{"compound": "atacamite-type Cd₂(OH)₃Cl", "method": "r2SCAN", "average Bader volume per Cd atom [Å³]": 15.4, "average Bader volume per O atom [Å³]": 16.9, "average Bader volume per H atom [Å³]": 3.1, "average Bader volume per Cl atom [Å³]": 32.8}
{"compound": "Ni2Pd3Au", "space_group": "P4/mmm", "method": "r2SCAN", "average Bader volume per Ni atom [Å³]": 10.7, "average Bader volume per Pd atom [Å³]": 15.2, "average Bader volume per Au atom [Å³]": 17.2}
{"compound": "MgZrMn4", "space_group": "F-43m", "method": "r2SCAN", "average Bader volume per Mg atom [Å³]": 6.2, "average Bader volume per Zr atom [Å³]": 17.8, "average Bader volume per Mn atom [Å³]": 18.8}
{"compound": "RaCe2EuO6", "space_group": "Pmc21", "method": "r2SCAN", "average Bader volume per Ra atom [Å³]": 27.3, "average Bader volume per Ce atom [Å³]": 15.9, "average Bader volume per Eu atom [Å³]": 17.6, "average Bader volume per O atom [Å³]": 15.0}